First-principles data

HSE predicts that interstitial Mn in diamond cubic Si (space group Fd-3m) (charge 0, spin 3/2, about C3v symmetry, nucleus: Si with 4 Si at 2.32 to 2.35 Å, 4.8 Å from the atom with the most spin) has a net spin within the atom's Voronoi cell of 0.006 electrons, a site-projected net spin of s character (PAW sphere) of 0.003 electrons, an integrated p spin density inside the atomic PAW sphere of 0.007 electrons and an atomic d spin population ρ<sub>d</sub> (PAW sphere) of -0.001 electrons.